Task: estimate the GGA-PBEsol result for VBiPb$_{2}$O$_{6}$ (P4/mmm, tetragonal) (at 6 gigapascals) (remark: not the ground state).
Answer: lattice parameter a 4.094 Å, unit-cell parameter c 8.011 Å, calculated density 9.527 g cm⁻³, average nearest-neighbor distance ⟨d$_{NN}$⟩ 2.097 Å, minimum first-shell distance around Bi 2.047 Å and longest Bi–neighbour distance in the first coordination sphere 2.212 Å